First-principles data

crystal & theory & minimum Ru-Ru bond length between adsorbate and surface [angstrom] & Ru–O bond length in the adsorbate [angstrom] & O–H bond length in the adsorbate [angstrom] \\
\hline
Ru(OH) adsorbate on Ru(0001) & rev-vdW-DF2 & 2.36 & 1.88 & 0.98 \\